DFT results

formula  functional  remark  result
Fm-3m Co(100) on R-3c AlF3(01-12)  r²SCAN+rVV10  -  shortest film–substrate distance 2.07 Å; dipole potential step across the interface -0.30 eV
Al(111) on Y2SiO5(001) (X2 oxyorthosilicate structure)  r²SCAN+rVV10  -  film–substrate separation 2.19 Å
La₂SiO₅(100) (P2₁/c) deposited on Lu₂O₃(100) (Ia-3)  r²SCAN+rVV10 with HSE06 band edges  -  valence-band offset (film minus the substrate) -0.32 eV; conduction-band offset (film minus the substrate) 0.20 eV
interface of InAs₁₋ₓPₓ (x = 0.8125) with InAs₁₋ₓPₓ (x = 0.5625) (substrate: InP(110))  HSE06 + spin-orbit coupling  -  conduction-band offset (second layer minus the first layer) -0.088 eV; valence-band offset (first layer minus the second layer) -0.173 eV; calculated band gap of the first layer 1.180 eV; calculated band gap of the second layer 0.919 eV
Si₃N₄(10-10) (P6₃/m) covered by Zr(0001) (P6₃/mmc)  r²SCAN+rVV10  -  shortest film–substrate distance 2.11 Å; dipole potential step across the interface -0.55 eV
In(101) on Ni2B(101) (CuAl2 structure)  r²SCAN+rVV10  this method failed its lab check  reversible work per unit area to separate the interface into two free surfaces 2.63 J/m²; effective work of adhesion min(W_sep, 2γ_metal) 1.03 J/m²; wetting angle θ 0 °
CuBSe₂(110) (I-42d) covered by SnSe(100) (Pnma)  r²SCAN+rVV10  -  work per unit area to separate the interface into two free surfaces 0.29 J/m²; shortest film–substrate distance 3.13 Å; dipole potential step across the interface 0.03 eV
Mg₂PN₃(100) (Cmc2₁) covered by Mn₃Ga(112) (I4/mmm)  r²SCAN+rVV10  this method failed a lab check: work of separation  work per unit area to separate the interface into two free surfaces 1.46 J/m²
largely disordered LaW/Al₂O₃ interface, interfacial oxygen 4.5 nm⁻²  DFT (r2SCAN)  a learned potential made the glass; this method failed its lab check  effective work function (EWF) 2.974 eV
Ga₂O₃(100) (C2/m) deposited on TmOI(001) (P4/nmm)  r²SCAN+rVV10 with HSE06 band edges  4f levels left out  valence-band offset (film minus the substrate) -1.44 eV; conduction-band offset (film minus the substrate) -1.29 eV
GaSb(110) (F-43m) deposited on AlF₃(11-20) (R-3c)  r²SCAN+rVV10 with HSE06 band edges  -  valence-band offset (film minus the substrate) 7.73 eV; conduction-band offset (film minus the substrate) -2.40 eV
Ca₂Ta₂O₇(110) (Fd-3m) deposited on GaP(110) (F-43m)  r²SCAN+rVV10 with HSE06 band edges  -  valence-band offset (film minus the substrate) -1.64 eV; conduction-band offset (film minus the substrate) -0.14 eV
Pt₃Si(11-1) (C2/m) covered by BaAg₂(011) (Imma)  r²SCAN+rVV10  -  work per unit area to separate the interface into two free surfaces 2.12 J/m²; shortest film–substrate distance 2.71 Å; contact potential difference (CPD) -3.03 eV
Sr₃Sb/SiO₂ interface  DFT (r2SCAN)  a learned potential made the glass  effective work function (EWF) 2.783 eV; Φm of the separated electrode 2.546 eV
CuAlO₂(01-12) (R-3m) covered by TbHg(100) (Pm-3m)  r²SCAN+rVV10  this method failed a lab check: work of separation  work per unit area to separate the interface into two free surfaces 2.01 J/m²
MgTe(10-10) (P6₃mc) covered by TaN(100) (Fm-3m)  r²SCAN+rVV10  -  shortest film–substrate distance 2.14 Å; dipole potential step across the interface -1.34 eV
Ru(0001) on Ta3N5(110) (pseudobrookite structure)  r²SCAN+rVV10  this method failed its lab check  reversible work per unit area to separate the interface into two free surfaces 2.36 J/m²; effective work of adhesion min(W_sep, 2γ_metal) 2.36 J/m²; wetting angle θ 106 °
HfSe₂(0001) (P-3m1) covered by Mg₃Sb₂(0001) (P-3m1)  r²SCAN+rVV10  -  work per unit area to separate the interface into two free surfaces 0.69 J/m²; shortest film–substrate distance 2.74 Å; dipole potential step across the interface -2.06 eV
film of Al(001) on Ti-terminated Ti₅Si₃(0001)  r²SCAN+rVV10  -  film–substrate separation 1.31 Å
Nb3In on GaAs(001)  DFT (r2SCAN)  -  interfacial energy 0.39 J/m²
film of Rh(001) on N-terminated Ta₂N(0001)  r²SCAN+rVV10  -  film–substrate separation 1.55 Å
Pm-3m Ca3PN(110) on R-3m TlSbTe2(10-14)  r²SCAN+rVV10 with HSE06 band edges  -  valence-band offset (film minus the substrate) 0.48 eV
interface of BaₓPb₁₋ₓTiO₃ (x = 0.5) with BaTiO₃ (substrate: Ca₀.₅Pb₀.₅HfO₃(001))  a dielectric-dependent hybrid + spin-orbit coupling  -  valence-band offset (first layer minus the second layer) 0.477 eV; calculated band gap of the first layer 2.643 eV; calculated band gap of the second layer 3.107 eV
I4/mmm Pt2Si(100) on I4/mmm Ba2ZnN2(001)  r²SCAN+rVV10  -  shortest film–substrate distance 3.28 Å; dipole potential step across the interface 3.62 eV
Ag(111) on Sn-ended Ti2SnC(0001) (211 MAX structure)  r²SCAN+rVV10  -  reversible work per unit area to separate the interface into two free surfaces 1.87 J/m²; effective work of adhesion min(W_sep, 2γ_metal) 1.87 J/m²; wetting angle θ 60 °; film–substrate separation 2.60 Å
6H-SiC(0001)/NbAu₂ interface  DFT (r2SCAN)  -  interfacial energy 1.64 J/m²
Au(001) on CaMoO4(001) (scheelite structure)  r²SCAN+rVV10  -  film–substrate separation 2.52 Å
MgV₂O₆(001) (C2/m) covered by TiSb₂(110) (I4/mcm)  r²SCAN+rVV10 with HSE06 band edges  this method failed a lab check: a barrier's change between two metals on one substrate  n-type barrier height 0.54 eV; p-type barrier height 3.44 eV
NiAl(110) (Pm-3m) covered by SrZrO₃(001) (Pnma)  r²SCAN+rVV10  an idealized interface; this method failed its lab check  inverse interface capacitance (electronic response only) 0.7 m²/F; frozen-ion interfacial contribution to the equivalent oxide thickness 0.2 Å
ZnSnP₂(110) (I-42d) deposited on InGaP₂(112) (P-4m2) [zincblende (110)], fit 3  r²SCAN+rVV10 with dielectric-dependent hybrid r²SCAN band edges  not checked against measurements  valence-band offset (film minus the substrate) 0.08 eV; conduction-band offset (film minus the substrate) -0.04 eV
Si(111)/Mo₃Si interface, with Au segregation  DFT (r2SCAN)  -  interfacial energy 1.15 J/m²
SrMg₂As₂(0001) (P-3m1) covered by NiTiO₃(0001) (R-3)  r²SCAN+rVV10  -  work per unit area to separate the interface into two free surfaces 1.60 J/m²; shortest film–substrate distance 1.99 Å; dipole potential step across the interface -0.31 eV